DFT results

Task: estimate the r2SCAN meta-GGA result for a neutral Pd-on-Ta antisite in TaPdZn2 (space group P4/mmm) (32-atom cell, from the pure elements).
Answer: defect formation enthalpy ΔH_f -0.28 eV

Q: What does r2SCAN meta-GGA give for a neutral Ir-on-Ni antisite (site 6 of 7) in IrNi14Ga (space group Amm2) (48-atom cell, from the pure elements) (remark: doubtful)?
A: The defect formation enthalpy ΔH_f is 0.44 eV.